Simulation summary

PW91 run on ordered LiSbSe0.5S1.5 (Pm) finished: cell volume per atom = 23 A^3/atom
PBE run on CoAuAs2S2 (P21) finished: cell volume per atom = 17 A^3/atom
PBE run on B4CoCr2FeMo2 (P2/m) finished: cell volume per atom = 10 A^3/atom
PBEsol run on Al6PSb3As2 (Pm) finished: cell volume per atom = 26 A^3/atom
MACE-MPA-0 (machine-learned potential) run on Ga3O6Sc (Cm) finished: cell volume per atom = 11 A^3/atom
PBE run on AsGaIn2P2 (Cm) finished: cell volume per atom = 25 A^3/atom
PBE run on As2GaIn2Sb (P3m1) finished: cell volume per atom = 30 A^3/atom
PET-MAD-S 1.6 (machine-learned potential) run on ordered Sc0.5Al0.5N (P4/mmm) finished: cell volume per atom = 10 A^3/atom
AM05 run on MgZnIn4O8 (F-43m) finished: cell volume per atom = 13 A^3/atom
PBE run on GeSiTi (F222) finished: cell volume per atom = 15 A^3/atom
PBE+D3(BJ) run on GeS3Se3Sn2 (P31m) finished: cell volume per atom = 23 A^3/atom
PBEsol run on C2GaV (P3m1) finished: cell volume per atom = 12 A^3/atom